DFT results

Calculations on MnFeCo3 (Cm, No. 8) with DFT (r2SCAN) yield a theoretical band gap of 0.00 eV.

Calculations on LiCaP7 (P2_13, No. 198) with hybrid DFT (HSE06) yield a theoretical band gap of 3.32 eV.

With hybrid DFT (HSE06), we obtain for M-type LuTaO4 (C2/c) a theoretical band gap of 5.70 eV.

With hybrid DFT (HSE06), we obtain for CaBiSc3Te4 (P2/m, No. 10) a theoretical band gap of 0.00 eV.